The 3d core orbital of selenium in trigonal Bi4As2Se3 [P-3m1] (reference: 2H-NbSe2, in space group 194) was studied in r2SCAN, where its core-level binding energy referenced to the VBM equals 53.15 eV, its ΔBE equals 0.05 eV, its initial-state contribution to the binding energy shift equals 0.19 eV and its BE shift due to core-hole screening equals -0.14 eV.